At the r2SCAN meta-GGA level, NaPbH (space group P21/m, No. 11) shows a lowest optical phonon frequency at Γ (imaginary shown as negative) of 62.86 1/cm. At the DFT (PBEsol) level, ordered Mg0.5Cd0.5GeAs2 (space group I-4, No. 82) (at a pressure of 2 GPa) shows a lowest optical phonon frequency at Γ (imaginary shown as negative) of 44.04 1/cm. At the PET-OMat-S (machine-learned potential) level, MgO (space group P3m1, No. 156) (in the ZnO lattice) shows a lowest optical phonon frequency at Γ (imaginary shown as negative) of 83.63 1/cm. According to DFT (PBEsol), cubic KTaO3 (remark: doubtful: two programs disagree under PBEsol) has a lowest optical phonon frequency at Γ (imaginary shown as negative) of 80.35 1/cm. According to DFT (PBEsol), AgCuHgPbTe4 (space group I-4, No. 82) (in the AgCuHgGeTe4 lattice) has a lowest optical phonon frequency at Γ (imaginary shown as negative) of 11.13 1/cm. At the PET-OMAD-S (machine-learned potential) level, Ti5Te (space group Cmmm, No. 65) (at a pressure of 8 GPa) shows a lowest optical phonon frequency at Γ (imaginary shown as negative) of 87.23 1/cm. According to r2SCAN meta-GGA, ordered BeS0.8Te0.2 (space group I-4m2, No. 119) has a lowest optical phonon frequency at Γ (imaginary shown as negative) of 99.83 1/cm, a direction-averaged optical dielectric constant of 5.433, a static refractive index n(0) averaged over directions of 2.331 and a n_e − n_o of -0.022. At the r2SCAN meta-GGA level, LiZrIrNi (space group F-43m, No. 216) shows a lowest optical phonon frequency at Γ (imaginary shown as negative) of 144.6 1/cm. According to DFT (PBEsol), NiSiO3 (space group R-3, No. 148) (-2.25% strain along [0001], no Poisson relaxation) has a lowest optical phonon frequency at Γ (imaginary shown as negative) of 214.3 1/cm. At the r2SCAN meta-GGA level, La3SnO (space group Pm-3m, No. 221) (-1.6% isotropic strain within the (001) plane) shows a lowest optical phonon frequency at Γ (imaginary shown as negative) of 97.28 1/cm. At the HSE06+D3(BJ) level, ordered In0.75Ga0.25Se0.5S0.5 (space group R3m, No. 160) (uniaxial strain ε = +3% along [11-20]) shows a lowest optical phonon frequency at Γ (imaginary shown as negative) of 22.01 1/cm. According to DFT (PBEsol), ordered In0.25Ga0.25Al0.5N (space group C2/m, No. 12) (at a pressure of 4 GPa) has a lowest optical phonon frequency at Γ (imaginary shown as negative) of 148.3 1/cm. According to r2SCAN meta-GGA, Ga3Al2BAs6 (space group P3m1, No. 156) ((0001) in-plane biaxial strain of +1.6%, no out-of-plane cell relaxation) has a lowest optical phonon frequency at Γ (imaginary shown as negative) of 43.98 1/cm. According to PET-MAD-S 1.6 (machine-learned potential), KCdIrH6 (space group F-43m, No. 216) has a lowest optical phonon frequency at Γ (imaginary shown as negative) of -31.17 1/cm. At the DFT (PBEsol) level, Cd3S2Se (space group Pmn21) shows a lowest optical phonon frequency at Γ (imaginary shown as negative) of 31.72 1/cm, a directionally averaged lattice thermal conductivity κ_L at 300 K of 7.235 W/m·K and an orientation-averaged phonon thermal conductivity at 300 K for isotopically pure material of 7.402 W/m·K. According to vdW-DF3-opt1, ZrTe (space group P4/nmm, No. 129) (-2.4% isotropic strain within the (001) plane) has a lowest optical phonon frequency at Γ (imaginary shown as negative) of 76.58 1/cm. At the GFN1-xTB (tight binding) level, CSi3 (space group P-6m2) (+1.5% biaxial strain in the (0001) plane) shows a lowest optical phonon frequency at Γ (imaginary shown as negative) of 86.48 1/cm. At the HSE06 hybrid DFT level, ordered Cd0.25Hg0.25Zn0.5Se (space group P-42m, No. 111) ([110]–[001] shear strain: +3%) shows a lowest optical phonon frequency at Γ (imaginary shown as negative) of 35.12 1/cm. At the DFT (PBEsol) level, PbGe2SSeTe (space group I4mm, No. 107) shows a lowest optical phonon frequency at Γ (imaginary shown as negative) of -88.30 1/cm. According to DFT (PBEsol), Ti3W2Ru (space group P4/mmm) has a lowest optical phonon frequency at Γ (imaginary shown as negative) of 82.18 1/cm, a phonon-induced electrical resistivity parallel to the basal plane at 300 K of 16.71 μΩ·cm, a ρ_ph(300 K) along c of 30.96 μΩ·cm, an electron-phonon coupling constant λ of 0.785 and an electronic mean free path ℓ at 300 K of 3.716 nm. According to r2SCAN meta-GGA, Ba2BiNbO6 (space group R-3) has a lowest optical phonon frequency at Γ (imaginary shown as negative) of 22.78 1/cm, a direction-averaged optical dielectric constant of 5.465, a static refractive index n(0) averaged over directions of 2.338 and a n_e − n_o of -0.019. According to DFT (PBEsol), Nb3PtN (space group Pmmm, No. 47) has a lowest optical phonon frequency at Γ (imaginary shown as negative) of 83.85 1/cm. At the DFT (PBEsol) level, RbScS2 (space group P63/mmc, No. 194) shows a lowest optical phonon frequency at Γ (imaginary shown as negative) of 59.75 1/cm, a direction-averaged optical dielectric constant of 5.867, a static refractive index n(0) averaged over directions of 2.422 and a n_e − n_o of -0.344. According to r2SCAN+D3(BJ)-ATM, Li2LaGaO4 (space group I-42m, No. 121) (in the Li2LaAlO4 lattice) has a lowest optical phonon frequency at Γ (imaginary shown as negative) of 179.0 1/cm, a direction-averaged optical dielectric constant of 3.771, a static refractive index n(0) averaged over directions of 1.942 and a n_e − n_o of 0.021. At the r2SCAN meta-GGA level, ZnS (space group P63mc) (at 2.5 GPa) shows a lowest optical phonon frequency at Γ (imaginary shown as negative) of 20.18 1/cm, a direction-averaged optical dielectric constant of 5.433, a static refractive index n(0) averaged over directions of 2.331 and a n_e − n_o of 0.003. In the lab, ZnS (cubic, F-43m) at ambient pressure shows a refractive index of 2.36 (polycrystal, at 600 nm, CVD, hot isostatically pressed, multispectral grade). In the lab, ZnS (phase not stated) at ambient pressure shows an electronic permittivity of 5.13 (single crystal, square of refractive index extrapolated to long wavelength, prism refraction). In the lab, ZnS (wurtzite, P63mc) at ambient pressure shows a size of the birefringence of 0.004 (single crystal, at 1400 nm). At the DFT-LDA level, L12 Ni3Ge (-1.5% isotropic strain within the (111) plane) shows a lowest optical phonon frequency at Γ (imaginary shown as negative) of 179.2 1/cm. According to r2SCAN meta-GGA, TiMnCoSn (space group F-43m) (-1.5% biaxial strain in the (001) plane) has a lowest optical phonon frequency at Γ (imaginary shown as negative) of 225.8 1/cm. According to r2SCAN meta-GGA, TlHF2 (space group R-3m, No. 166) has a lowest optical phonon frequency at Γ (imaginary shown as negative) of 54.44 1/cm, a direction-averaged optical dielectric constant of 2.375, a static refractive index n(0) averaged over directions of 1.541 and a n_e − n_o of -0.021. At the DFT-LDA level, MgHgS2 (space group R-3m) shows a lowest optical phonon frequency at Γ (imaginary shown as negative) of 59.51 1/cm. At the r2SCAN+D3(BJ) level, TeAsBr (space group P63mc, No. 186) shows a lowest optical phonon frequency at Γ (imaginary shown as negative) of 22.45 1/cm. At the HSE06 hybrid DFT level, ScSbSe (space group P4/nmm, No. 129) (+4.5% strain along [001], no Poisson relaxation) shows a lowest optical phonon frequency at Γ (imaginary shown as negative) of 47.27 1/cm. At the rVV10 level, V2MoTe6 (space group C2/m, No. 12) (-2.25% strain along [010], no Poisson relaxation) shows a lowest optical phonon frequency at Γ (imaginary shown as negative) of 54.29 1/cm.